DFT results

Si(100)-(2×1):Cl with one Cl per dimer atom versus amorphous SiO2 with 4.1 OH nm⁻², initial uptake of SiCl4 with no inhibitor, precursor pressure at the surface 10 Pa
functional: transition-state theory on rev-vdW-DF2//r2SCAN+rVV10 (no better than guessing on published processes)
remark: this method missed its lab check on sticking probabilities; first steps on ideal surfaces, not a film's selectivity; one patch of a glass that a learned potential made; the limits are for a further step that takes 1 s or no time; the reference surface relaxed to a lower form; the slab has a lower form; this approach missed its lab check on selectivity
lower limit of log₁₀[r_uptake(Cl-terminated Si)/r_uptake(SiO2)] at 400 °C: -21.5
lower limit of log₁₀[r_uptake(Cl-terminated Si)/r_uptake(SiO2)] at 500 °C: -20.3
lower limit of log₁₀[r_uptake(Cl-terminated Si)/r_uptake(SiO2)] at 600 °C: -19.4
high end of the range of log10(rate of uptake on Si with Cl termination / rate on SiO2) at 400 °C: -19.6
high end of the range of log10(rate of uptake on Si with Cl termination / rate on SiO2) at 500 °C: -16.9
high end of the range of log10(rate of uptake on Si with Cl termination / rate on SiO2) at 600 °C: -14.8